crystal & space group & system & method & remark & result \\
\hline
the reaction H2* → 2 H* on Si-terminated MnP-type RhSi(011) (axes b < a < c) precovered with 12.6 Si per nm² & - & 1.58 nm² cell & harmonic transition-state theory on optB88-vdW//rev-vdW-DF2 & the same calculation in rev-vdW-DF2 missed its lab check on clean surfaces' barriers; the search may have missed a lower arrangement of the layer & log10 of the forward rate constant in s⁻¹ at 200 °C 2.8; log10 of the forward rate constant in s⁻¹ at 300 °C 3.9; log10 of the forward rate constant in s⁻¹ at 400 °C 4.6; log10 of the backward rate constant in site⁻¹ s⁻¹ at 300 °C and unit coverages 2.4; log10 γ at 300 °C, γ = reaction probability per gas-surface collision -6.9 \\
ferroelectric LiNbO$_{3}$ & #161 & Pd in an interstitial position & DD-RSH-CAM & the guest may have taken a host atom's site; this charge state isn't settled & nearest-neighbour Pd–O distance, charge state +5 1.92 angstrom; nearest-neighbour Pd–O distance, charge state +4 1.94 angstrom; nearest-neighbour Pd–O distance, charge state +2 2.19 angstrom; nearest-neighbour Pd–O distance, charge state +1 2.19 angstrom; nearest-neighbour Pd–O distance, charge state 0 2.06 angstrom \\